Computed values

Zr2TeSe6 (C2/m) by rVV10 → formation energy -0.85 eV/atom
In₂BaCl₂Br₂ (C2/m) by r2SCAN+rVV10 → formation energy -1.67 eV/atom
PtAu (P6₃/mmc) by MACE-MPA-0 (machine-learned potential) → formation energy 0.04 eV/atom
Al₂Ga₂AsSb₃ (Pmm2) by r²SCAN → formation energy -0.30 eV/atom
MoWSe₂Te₂ (P-6m2) by SOGGA (remark: doubtful: it includes the strain energy of another functional's geometry) → formation energy -0.37 eV/atom
SiGe5P8 (Cc) by GGA-PBEsol → formation energy 0.12 eV/atom
Ta₃Nb₂ (I4/mmm) by HSE (remark: doubtful: it includes the strain energy of another functional's geometry) → formation energy 0.00 eV/atom
BaAu₂SiSe₄ (I222) by LDA (remark: doubtful: it relaxed to a cell whose proportions differ from the given one's by over 8%) → formation energy -0.71 eV/atom
Mg₂ZrO₄ (Imma) by SevenNet-0 (machine-learned potential) → formation energy -2.96 eV/atom
Mo₂WRu₃Ni₆ (C2/m) by HSE → formation energy 0.07 eV/atom
MnFePt₄Ni₄ (P2/m) by OFR2 (remark: not the ground state; doubtful: it includes the strain energy of another functional's geometry) → formation energy 0.00 eV/atom
SrPd₂Al (P6₃/mmc) by SCAN → formation energy -0.86 eV/atom